CsRbO [R3m], (11-20) face, 6.2 Å slab by DFT-PBEsol -> electron affinity 1.67 eV